Simulation summary

r2SCAN with HSE06 band edges gives interstitial B in ordered Ga0.25Al0.75P [P-43m] (chemically ordered alloy, growth conditions giving the lowest formation energy, Δμ(B) = -0.2 eV with respect to elemental B) (remark: a lower state may be missing; not checked against measurements) a defect formation energy at the valence band maximum (q = +2) of 2.51 eV, a defect formation energy at the valence band maximum (q = +1) of 2.75 eV, a defect formation energy at the valence band maximum (q = 0) of 4.44 eV, a defect formation energy at the valence band maximum (q = -1) of 6.35 eV, a defect formation energy at the valence band maximum (q = -2) of 9.17 eV and a defect formation energy at the valence band maximum (q = -3) of 11.95 eV. r2SCAN with HSE06 band edges predicts that Al-site Nb in ordered In0.5Al0.5P [P-4m2] (optimal growth conditions for doping, Nb at -1.45 eV and Al at -0.74 eV on a chemical-potential scale where the pure elements are 0) (remark: not checked against measurements) has a defect formation energy at the valence band maximum (q = +2) of 1.28 eV, a defect formation energy at the valence band maximum (q = +1) of 1.62 eV, a defect formation energy at the valence band maximum (q = 0) of 2.50 eV, a defect formation energy at the valence band maximum (q = -1) of 4.64 eV and an energy of defect formation with the Fermi level at the gap centre of 2.50 eV. hybrid DFT (HSE06) predicts that interstitial Ti in cubic La2O3 (Δμi = 0 for all elements, relative to the elemental phases) (remark: a lower state may be missing; a hybrid suits this metal reservoir poorly; not checked against measurements) has a defect formation energy at the valence band maximum (q = 0) of 2.74 eV. r2SCAN with HSE06 band edges predicts that Zr-site Ba in ordered Hf0.5Zr0.5O2 [P-1] (ordered phase of the alloy, optimal growth conditions for incorporation, chemical potentials of -5.74 eV (Ba) and -9.04 eV (Zr) relative to their elemental references) (remark: not converged with the cell's size; not checked against measurements) has a defect formation energy at the valence band maximum (q = +4) of 2.68 eV, a defect formation energy at the valence band maximum (q = +3) of 3.54 eV, a defect formation energy at the valence band maximum (q = +1) of 5.07 eV, a defect formation energy at the valence band maximum (q = 0) of 5.70 eV, a defect formation energy at the valence band maximum (q = -2) of 8.73 eV and an energy of defect formation with the Fermi level at the gap centre of 3.35 eV. r2SCAN+rVV10 with HSE06 band edges predicts that interstitial Cr in ordered Ga0.5Al0.5Sb [P-4m2] (chemically ordered alloy, growth conditions giving the lowest formation energy, Δμ(Cr) = -0.13 eV with respect to elemental Cr) (remark: a lower state may be missing; not checked against measurements) has a defect formation energy at the valence band maximum (q = +1) of 1.09 eV and an energy of defect formation with the Fermi level at the gap centre of 1.64 eV. hybrid DFT (HSE06) predicts that Mn on Ta's site in Ta3N5 [Cmcm] (on the 8f site with 6 N neighbours at a mean 2.09 Å, with the pure elements as reservoirs) (remark: a hybrid suits this metal reservoir poorly; not checked against measurements) has a defect formation energy at the valence band maximum (q = +1) of 4.87 eV. r2SCAN with HSE06 band edges predicts that Al-site Hf in luzonite-type Ga0.75Al0.25As (ordered phase of the alloy, optimal growth conditions for incorporation, chemical potentials of -1.46 eV (Hf) and -0.41 eV (Al) relative to their elemental references) (remark: not checked against measurements) has a defect formation energy at the valence band maximum (q = +1) of 1.18 eV, a defect formation energy at the valence band maximum (q = 0) of 2.57 eV, a defect formation energy at the valence band maximum (q = -1) of 4.39 eV and an energy of defect formation with the Fermi level at the gap centre of 2.02 eV. r2SCAN with HSE06 band edges + a polaron self-interaction correction gives Ti-site Ca in tetragonal perovskite BaTiO3 (optimal growth conditions for doping, Ca at -5.31 eV and Ti at -8.88 eV on a chemical-potential scale where the pure elements are 0) (remark: the perfect host is probably unstable at 0 K; not checked against measurements) a defect formation energy at the valence band maximum (q = -1) of 2.92 eV.